According to r2SCAN, MnSrOSe in P21/m, monoclinic has an rms atomic displacement of strontium per Cartesian direction at 298 K of 0.115 Å, an rms atomic displacement of manganese per Cartesian direction at 298 K of 0.116 Å, an rms atomic displacement of oxygen per Cartesian direction at 298 K of 0.115 Å and an rms atomic displacement of selenium per Cartesian direction at 298 K of 0.119 Å.

At the r2SCAN level, BaPtSb (barium platinum antimonide) in P-6m2, hexagonal shows a plasma frequency along the a axis of 5.1 eV and a Drude plasma energy ħω_p in the c direction of 1.6 eV.